hydroxylated monoclinic HfO2 (-111) slab, 2.3 terminal OH and 2.3 bridging OH per nm², 0.8 OH per nm² replaced by F, reaction OH(surface) + HF(g) → F(surface) + H2O(g), periodic surface cell, 1.31 nm² in area by HSE06//r²SCAN+rVV10 (remark: not checked against measurements) -> mean reaction energy (from zero up to this coverage) -0.62 eV
rearranged form of bare β-Ga2O3(010), after replacing 5.1 O per nm² by 2 Br each, reaction O(surface) + Br2(g) → 2 Br(surface) + 1/2 O2(g), 1.37 nm² cell by RPBE//r²SCAN+rVV10 (remark: not checked against measurements; a rebuilt layer, which a real surface needn't reach) -> mean reaction energy (from zero up to this coverage) 0.20 eV
initially clean amorphous Al2O3 with 2.7 O atoms per nm² each replaced by 2 F, reaction O(surface) + 2 HF(g) → 2 F(surface) + H2O(g), periodic surface cell, 1.11 nm² in area by RPA@PBEsol//r²SCAN+rVV10 (remark: not checked against measurements; a rebuilt layer, which a real surface needn't reach; one patch of a glass that a learned potential made; the slab may be too thin) -> mean reaction energy (from zero up to this coverage) -2.35 eV
MoS2 monolayer with O on 2.9 S sites per nm², reaction S(surface) + H2O(g) → O(surface) + H2S(g), periodic surface cell, 1.40 nm² in area by rev-vdW-DF2//r²SCAN+rVV10 (remark: not checked against measurements) -> mean reaction energy (from zero up to this coverage) 1.16 eV, mean reaction energy (from 0.7 per nm² up to this coverage) 1.17 eV
I adsorbed on clean Cu(111), coverage 4.6 nm⁻², reaction HI(g) → I(surface) + 1/2 H2(g), periodic surface cell, 0.66 nm² in area by r²SCAN+rVV10 (remark: this method missed its lab check) -> mean reaction energy (from zero up to this coverage) -2.02 eV
initially bare Mo(110), after adsorbing 14.3 Br per nm², reaction 1/2 Br2(g) → Br(surface), 0.84 nm² cell by RPBE//r²SCAN+rVV10 (remark: r2SCAN+rVV10 missed its lab check; a rebuilt layer, which a real surface needn't reach) -> mean reaction energy (from zero up to this coverage) -1.10 eV, mean reaction energy (from 10.7 per nm² up to this coverage) -0.28 eV
Cl adsorbed on clean Ag(100), coverage 3.0 nm⁻², reaction 1/2 Cl2(g) → Cl(surface), periodic surface cell, 1.33 nm² in area by r²SCAN+rVV10 (remark: this method missed its lab check) -> mean reaction energy (from zero up to this coverage) -2.18 eV, mean reaction energy (from 0.8 per nm² up to this coverage) -2.18 eV
slab of AlN(0001) passivated with NH2 on ¾ of its uppermost Al atoms and NH3 on the remaining ¼, after one-for-one replacement of NH2 by Cl to a coverage of 1.0 Cl/nm², reaction NH2(surface) + HCl(g) → Cl(surface) + NH3(g), periodic surface cell, 1.00 nm² in area by r²SCAN+rVV10 (remark: not checked against measurements; the polar slab has an unscreened field) -> mean reaction energy (from zero up to this coverage) -1.14 eV